Calculated properties

At the PET-OMat-S (machine-learned potential) level, orthorhombic In2Au4SbBi (space group No. 69) shows an energy of formation of -0.09 eV/atom.

According to OFR2, tetragonal WMo2Ni (space group No. 139) has an energy of formation of 0.22 eV/atom.

According to DFT-PBEsol, trigonal Ag2HfAs2 (space group No. 164) has an energy of formation of -0.28 eV/atom.

At the DFT (LDA) level, cubic ordered Mg0.5Zn0.5Y2O4 (space group No. 216) (remark: doubtful: it includes the strain energy of another functional's geometry) shows an energy of formation of -3.34 eV/atom.

According to DFT-PBEsol, tetragonal NbAu3 (space group No. 123) has an energy of formation of -0.14 eV/atom.

According to DFT-HSE06, trigonal YCu3Sb2 (space group No. 164) has an energy of formation of -0.47 eV/atom.

According to DFT-r2SCAN, BiSbS2O6F2 (space group Pm) has an energy of formation of -1.51 eV/atom.

According to DFT-PBEsol, rhombohedral SrPbF4 (space group No. 166) has an energy of formation of -3.16 eV/atom.

According to PET-OMat-S (machine-learned potential), cubic Pt6MgAl (space group No. 225) has an energy of formation of -0.65 eV/atom.

At the DFT-HSE06 level, trigonal NiCu3Al2 (space group No. 164) shows an energy of formation of 0.00 eV/atom.

According to DFT-HSE06, cubic NbRuAs (space group No. 216) has an energy of formation of -0.74 eV/atom.

At the DFT-PBEsol level, monoclinic Sc3Se2S2 (space group No. 12) shows an energy of formation of -1.91 eV/atom.

At the DFT-r2SCAN level, monoclinic disodium cyanamide (space group No. 12) shows an energy of formation of -0.64 eV/atom.

According to r²SCAN+SOC, monoclinic HgBiSbF8 (space group No. 8) has an energy of formation of -2.19 eV/atom.

According to DFT-PBEsol, cubic ZrRuNiMg (space group No. 216) has an energy of formation of -0.32 eV/atom.

At the HSE06+D3(BJ) level, rhombohedral ordered InSe0.75S0.25 (space group No. 160) shows an energy of formation of -0.62 eV/atom.